DFT results

Q: What does HSE give for Bi1 P4 Y5 (R-3m, rhombohedral)?
A: The theoretical band gap E_g is 0.00 eV.

Task: estimate the r²SCAN result for Ag3 Cl2 F1 (I4/mmm, tetragonal).
Answer: formation energy relative to the convex hull 15 meV atom⁻¹, E_coh per atom 2.81 eV atom⁻¹ and mass density 5.94 g/cm3